Relaxed structures from a DFT study of CH3 adsorbed on Ru/Si-terminated CsCl-type RuSi(110) precovered with 7.2 Cl per nm²

They can include metastable forms and reference structures, such as a clean host or a free molecule. Learned potentials proposed many of the starting structures, and made any amorphous part.

A slab (CCl7H3Ru32Si32), relaxed in rev-vdW-DF2 with the first 32 atoms held:
75
Lattice="10.1525 0 0 -3.3842 9.5719 0 0 0 22.5" pbc="T T F"
Ru 0.846 1.196 6
Si 3.384 1.196 6
Ru 5.922 1.196 6
Si 8.46 1.196 6
Si 0 3.59 6
Ru 2.538 3.59 6
Si 5.076 3.59 6
Ru 7.614 3.59 6
Ru -0.846 5.982 6
Si 1.692 5.982 6
Ru 4.23 5.982 6
Si 6.768 5.982 6
Si -1.692 8.375 6
Ru 0.846 8.375 6
Si 3.384 8.375 6
Ru 5.922 8.375 6
Si 0 0 8.072
Ru 2.538 0 8.072
Si 5.076 0 8.072
Ru 7.614 0 8.072
Ru -0.846 2.393 8.072
Si 1.692 2.393 8.072
Ru 4.23 2.393 8.072
Si 6.768 2.393 8.072
Si -1.692 4.786 8.072
Ru 0.846 4.786 8.072
Si 3.384 4.786 8.072
Ru 5.922 4.786 8.072
Ru -2.538 7.179 8.072
Si 0 7.179 8.072
Ru 2.538 7.179 8.072
Si 5.076 7.179 8.072
Ru 7.635 3.611 10.046
Ru 4.237 5.986 10.03
Ru 5.917 1.173 10.052
Ru 2.549 3.583 10.082
Ru -0.841 5.993 10.065
Si 1.684 5.962 10.136
Si 6.779 5.996 10.149
Ru 0.821 8.41 10.11
Ru 5.921 8.389 10.1
Ru 0.894 1.161 10.171
Si 3.422 1.225 10.236
Si 8.372 1.23 10.215
Si -0.005 3.562 10.167
Si 5.118 3.602 10.194
Si -1.666 8.39 10.197
Si 3.372 8.363 10.153
Si 9.969 0.067 12.11
Ru 4.369 2.473 12.145
Ru 0.853 4.762 12.078
Ru 5.905 4.932 12.107
Ru 2.52 7.106 12.059
Ru -2.467 7.193 12.103
Ru 9.231 2.421 12.161
Si 8.406 4.699 12.224
Si -0.007 7.13 12.208
Ru 4.14 9.497 12.162
Ru 2.646 0.05 12.285
Si 5.124 0.116 12.299
Si 1.66 2.418 12.287
Si 3.35 4.775 12.336
Si 5.001 7.151 12.287
Si 6.787 2.21 13.007
Cl -2.545 8.977 14.014
Cl 7.413 5.348 14.249
Cl 0.766 6.276 14.251
Cl 4.507 8.211 14.345
Cl 4.086 0.006 14.367
Cl 0.212 2.49 14.393
Cl 3.665 3.803 14.367
C 6.78 2.235 14.906
H 6.553 1.21 15.241
H 7.778 2.51 15.274
H 6.031 2.919 15.321

A slab (CCl7H3Ru32Si32), relaxed in rev-vdW-DF2 with the first 32 atoms held:
75
Lattice="10.1525 0 0 -3.3842 9.5719 0 0 0 22.5" pbc="T T F"
Ru 0.846 1.196 6
Si 3.384 1.196 6
Ru 5.922 1.196 6
Si 8.46 1.196 6
Si 0 3.59 6
Ru 2.538 3.59 6
Si 5.076 3.59 6
Ru 7.614 3.59 6
Ru -0.846 5.982 6
Si 1.692 5.982 6
Ru 4.23 5.982 6
Si 6.768 5.982 6
Si -1.692 8.375 6
Ru 0.846 8.375 6
Si 3.384 8.375 6
Ru 5.922 8.375 6
Si 0 0 8.072
Ru 2.538 0 8.072
Si 5.076 0 8.072
Ru 7.614 0 8.072
Ru -0.846 2.393 8.072
Si 1.692 2.393 8.072
Ru 4.23 2.393 8.072
Si 6.768 2.393 8.072
Si -1.692 4.786 8.072
Ru 0.846 4.786 8.072
Si 3.384 4.786 8.072
Ru 5.922 4.786 8.072
Ru -2.538 7.179 8.072
Si 0 7.179 8.072
Ru 2.538 7.179 8.072
Si 5.076 7.179 8.072
Ru 7.616 3.561 10.036
Ru -0.842 6.006 10.019
Ru 0.852 1.24 10.075
Ru 5.936 1.174 10.091
Ru 2.581 3.6 10.053
Si 1.679 5.961 10.124
Ru 4.266 6.01 10.078
Ru 0.864 8.382 10.075
Ru 5.907 8.429 10.091
Si 3.406 1.229 10.199
Si -0.061 3.565 10.213
Si 5.121 3.574 10.194
Si 6.813 5.968 10.191
Si -1.706 8.409 10.158
Si 3.382 8.375 10.217
Si 8.448 1.213 10.255
Ru 2.519 0.076 12.081
Si 3.362 4.73 12.114
Ru 0.812 4.787 12.081
Ru 6.028 4.806 12.104
Si -0.072 7.125 12.08
Ru 2.466 7.072 12.101
Ru -2.482 7.207 12.103
Ru 9.278 2.418 12.226
Ru 4.236 2.472 12.175
Ru 4.186 9.524 12.245
Si 4.984 7.122 12.346
Si 6.733 9.527 12.336
Si 1.648 9.468 12.374
Si 1.679 2.378 12.469
Si 6.801 2.47 12.5
Si 8.449 4.778 12.964
Cl 1.933 5.717 14.24
Cl 5.251 5.982 14.284
Cl -2.841 8.486 14.291
Cl 0.487 9.232 14.311
Cl 0.52 2.332 14.431
Cl 5.5 2.505 14.39
Cl 4.123 9.415 14.598
C -1.645 4.902 14.858
H -0.608 5.018 15.2
H 7.916 5.764 15.196
H 8.086 3.987 15.303

A slab (CCl7H3Ru32Si32), relaxed in rev-vdW-DF2 with the first 32 atoms held:
75
Lattice="10.1525 0 0 -3.3842 9.5719 0 0 0 22.5" pbc="T T F"
Ru 0.846 1.196 6
Si 3.384 1.196 6
Ru 5.922 1.196 6
Si 8.46 1.196 6
Si 0 3.59 6
Ru 2.538 3.59 6
Si 5.076 3.59 6
Ru 7.614 3.59 6
Ru -0.846 5.982 6
Si 1.692 5.982 6
Ru 4.23 5.982 6
Si 6.768 5.982 6
Si -1.692 8.375 6
Ru 0.846 8.375 6
Si 3.384 8.375 6
Ru 5.922 8.375 6
Si 0 0 8.072
Ru 2.538 0 8.072
Si 5.076 0 8.072
Ru 7.614 0 8.072
Ru -0.846 2.393 8.072
Si 1.692 2.393 8.072
Ru 4.23 2.393 8.072
Si 6.768 2.393 8.072
Si -1.692 4.786 8.072
Ru 0.846 4.786 8.072
Si 3.384 4.786 8.072
Ru 5.922 4.786 8.072
Ru -2.538 7.179 8.072
Si 0 7.179 8.072
Ru 2.538 7.179 8.072
Si 5.076 7.179 8.072
Ru 5.923 1.196 10.037
Ru 7.609 3.588 10.016
Ru 0.893 1.152 10.099
Si 8.47 1.196 10.123
Ru 2.51 3.583 10.116
Si 5.067 3.591 10.129
Ru -0.831 6.001 10.055
Ru 4.172 6.011 10.088
Ru 5.932 8.339 10.107
Ru 0.83 8.361 10.068
Si -0.022 3.635 10.195
Si 1.666 5.998 10.233
Si 6.815 5.978 10.198
Si -1.671 8.355 10.225
Si 3.341 8.409 10.244
Si 3.428 1.162 10.253
Ru 7.652 0.068 12.1
Ru 4.297 2.428 12.116
Si 6.791 2.414 12.083
Ru 9.27 2.395 12.057
Ru 5.925 4.751 12.059
Ru 0.764 4.772 12.182
Si 3.359 4.91 12.217
Si -0.017 7.134 12.212
Ru 7.635 7.091 12.179
Si -3.296 9.559 12.198
Si 1.738 2.377 12.29
Ru 2.508 7.221 12.27
Si 5.013 7.193 12.333
Ru -0.825 9.557 12.259
Si 8.41 4.705 12.847
Si 5.261 0.209 12.931
Cl 9.218 0.753 14.128
Cl 4.436 4.106 14.146
Cl 1.312 3.402 14.282
Cl 6.175 7.149 14.293
C 2.448 7.048 14.451
Cl -1.002 9.422 14.603
H 2.469 5.993 14.748
H 1.523 7.504 14.827
Cl 8.253 4.479 14.938
H 3.312 7.574 14.875
Cl 5.595 0.694 14.962

A slab (CCl7H3Ru32Si32), relaxed in rev-vdW-DF2 with the first 32 atoms held:
75
Lattice="10.1525 0 0 -3.3842 9.5719 0 0 0 22.5" pbc="T T F"
Ru 0.846 1.196 6
Si 3.384 1.196 6
Ru 5.922 1.196 6
Si 8.46 1.196 6
Si 0 3.59 6
Ru 2.538 3.59 6
Si 5.076 3.59 6
Ru 7.614 3.59 6
Ru -0.846 5.982 6
Si 1.692 5.982 6
Ru 4.23 5.982 6
Si 6.768 5.982 6
Si -1.692 8.375 6
Ru 0.846 8.375 6
Si 3.384 8.375 6
Ru 5.922 8.375 6
Si 0 0 8.072
Ru 2.538 0 8.072
Si 5.076 0 8.072
Ru 7.614 0 8.072
Ru -0.846 2.393 8.072
Si 1.692 2.393 8.072
Ru 4.23 2.393 8.072
Si 6.768 2.393 8.072
Si -1.692 4.786 8.072
Ru 0.846 4.786 8.072
Si 3.384 4.786 8.072
Ru 5.922 4.786 8.072
Ru -2.538 7.179 8.072
Si 0 7.179 8.072
Ru 2.538 7.179 8.072
Si 5.076 7.179 8.072
Ru 0.82 1.15 10.047
Ru 2.555 3.593 10.007
Ru 5.959 1.202 10.07
Si 5.071 3.588 10.135
Ru 7.649 3.604 10.089
Si 1.702 5.965 10.138
Ru 4.237 5.996 10.069
Ru -0.881 6.056 10.133
Ru 0.868 8.402 10.092
Si 3.346 1.211 10.186
Si 8.469 1.187 10.206
Si 0.037 3.537 10.166
Si 6.766 5.997 10.213
Ru 5.931 8.348 10.171
Si -1.696 8.387 10.231
Si 3.368 8.381 10.203
Ru 0.855 4.74 12.04
Ru 2.531 0.074 12.149
Ru -0.771 2.392 12.141
Ru 4.192 2.446 12.068
Ru 5.877 4.753 12.081
Ru 2.481 7.129 12.124
Ru 7.577 0.023 12.211
Si 0.057 0.1 12.216
Si 6.747 2.332 12.204
Si 8.421 4.734 12.214
Si 0.049 7.192 12.209
Si 5.003 7.195 12.228
Si 3.314 4.733 12.288
Ru -2.529 7.15 12.296
Si 1.707 9.511 12.376
Si 1.702 2.399 12.917
Cl 5.728 3.067 14.173
Cl 5.999 6.916 14.238
Cl 4.061 0.087 14.337
Cl -1.283 3.682 14.253
Cl 2.771 5.851 14.318
Cl -0.893 6.915 14.252
Cl 7.665 0.094 14.582
C 1.759 2.509 14.818
H 1.204 1.657 15.242
H 2.801 2.466 15.162
H 1.303 3.44 15.176

A slab (CCl7H3Ru32Si32), relaxed in rev-vdW-DF2 with the first 32 atoms held:
75
Lattice="10.1525 0 0 -3.3842 9.5719 0 0 0 22.5" pbc="T T F"
Ru 0.846 1.196 6
Si 3.384 1.196 6
Ru 5.922 1.196 6
Si 8.46 1.196 6
Si 0 3.59 6
Ru 2.538 3.59 6
Si 5.076 3.59 6
Ru 7.614 3.59 6
Ru -0.846 5.982 6
Si 1.692 5.982 6
Ru 4.23 5.982 6
Si 6.768 5.982 6
Si -1.692 8.375 6
Ru 0.846 8.375 6
Si 3.384 8.375 6
Ru 5.922 8.375 6
Si 0 0 8.072
Ru 2.538 0 8.072
Si 5.076 0 8.072
Ru 7.614 0 8.072
Ru -0.846 2.393 8.072
Si 1.692 2.393 8.072
Ru 4.23 2.393 8.072
Si 6.768 2.393 8.072
Si -1.692 4.786 8.072
Ru 0.846 4.786 8.072
Si 3.384 4.786 8.072
Ru 5.922 4.786 8.072
Ru -2.538 7.179 8.072
Si 0 7.179 8.072
Ru 2.538 7.179 8.072
Si 5.076 7.179 8.072
Ru 0.831 1.175 10.049
Ru 2.543 3.596 10.013
Ru 4.23 5.982 10.037
Ru 5.982 1.166 10.093
Si 5.082 3.589 10.124
Ru 7.645 3.596 10.104
Ru -0.895 6.029 10.092
Si 1.69 5.987 10.124
Ru 0.842 8.406 10.105
Ru 5.934 8.392 10.075
Si 3.335 1.206 10.196
Si 8.486 1.183 10.224
Si 0.025 3.546 10.195
Si -1.714 8.395 10.224
Si 6.726 6.021 10.25
Si 3.435 8.348 10.25
Ru 4.228 2.428 12.054
Si 3.355 4.745 12.09
Ru 5.866 4.742 12.107
Ru 0.879 4.796 12.053
Ru 2.516 7.111 12.107
Si 0.05 0.071 12.214
Ru 2.527 0.084 12.173
Si 6.802 2.311 12.198
Ru -0.763 2.411 12.172
Si -0.089 7.183 12.197
Si 8.417 4.814 12.294
Ru 7.591 7.197 12.259
Si 1.734 9.541 12.293
Ru 4.255 9.555 12.259
Si 1.74 2.461 12.945
Si 4.904 6.936 12.929
Cl 5.755 3.054 14.133
Cl 0.961 6.444 14.133
Cl 3.998 0.033 14.28
Cl -1.299 3.778 14.281
Cl 7.702 0.211 14.603
Cl -2.367 7.335 14.603
C 1.843 2.609 14.838
Cl 4.574 6.467 14.956
H 2.884 2.513 15.174
H 1.449 3.582 15.167
H 1.244 1.809 15.302

A slab (Cl7Ru32Si32), relaxed in rev-vdW-DF2 with the first 32 atoms held:
71
Lattice="10.1525 0 0 -3.3842 9.5719 0 0 0 22.5" pbc="T T F"
Ru 0.846 1.196 6
Si 3.384 1.196 6
Ru 5.922 1.196 6
Si 8.46 1.196 6
Si 0 3.59 6
Ru 2.538 3.59 6
Si 5.076 3.59 6
Ru 7.614 3.59 6
Ru -0.846 5.982 6
Si 1.692 5.982 6
Ru 4.23 5.982 6
Si 6.768 5.982 6
Si -1.692 8.375 6
Ru 0.846 8.375 6
Si 3.384 8.375 6
Ru 5.922 8.375 6
Si 0 0 8.072
Ru 2.538 0 8.072
Si 5.076 0 8.072
Ru 7.614 0 8.072
Ru -0.846 2.393 8.072
Si 1.692 2.393 8.072
Ru 4.23 2.393 8.072
Si 6.768 2.393 8.072
Si -1.692 4.786 8.072
Ru 0.846 4.786 8.072
Si 3.384 4.786 8.072
Ru 5.922 4.786 8.072
Ru -2.538 7.179 8.072
Si 0 7.179 8.072
Ru 2.538 7.179 8.072
Si 5.076 7.179 8.072
Ru 4.226 5.976 10.042
Ru 0.85 1.202 10.107
Ru 5.971 1.161 10.103
Ru 2.527 3.574 10.056
Si 5.089 3.589 10.129
Ru 7.636 3.586 10.107
Ru -0.896 6.017 10.103
Si 1.687 5.994 10.128
Ru 0.835 8.394 10.107
Ru 5.941 8.402 10.082
Si 3.381 1.183 10.175
Si 8.478 1.179 10.221
Si -0.012 3.582 10.175
Si 6.728 6.014 10.248
Si 3.427 8.347 10.248
Si -1.714 8.386 10.221
Ru 4.23 2.436 12.065
Ru 5.876 4.74 12.115
Ru 0.886 4.8 12.065
Si 3.394 4.8 12.108
Ru 2.511 7.119 12.115
Ru 2.532 0.064 12.174
Si 6.805 2.312 12.201
Ru -0.784 2.409 12.174
Si 1.714 2.424 12.206
Si -0.088 7.187 12.2
Si 6.761 9.562 12.221
Si 8.433 4.797 12.309
Ru 7.594 7.182 12.264
Si 1.712 9.55 12.309
Ru 4.239 9.553 12.263
Si 4.907 6.939 12.956
Cl 5.769 3.053 14.135
Cl 0.955 6.457 14.135
Cl 3.937 0.075 14.293
Cl -1.239 3.735 14.293
Cl 7.646 0.206 14.61
Cl -2.354 7.281 14.61
Cl 4.583 6.48 14.981
